First-principles data

bixbyite indium oxide, $\mathrm{O_{i}}$–$\mathrm{Zr_{In}}$ center, charge 0, spin 1/2, on the In site with 6 O at a mean 2.19 Å, about C1 symmetry, nucleus: In with 6 O at 2.13 to 2.27 Å, 3.11 Å from the atom with the most spin
functional: PBEsol on HSE06 geometries
remark: this charge is never the stable one
¹¹⁵In nuclear quadrupole coupling constant: 162 MHz
net unpaired spin inside the atomic Voronoi polyhedron: -0.002 electrons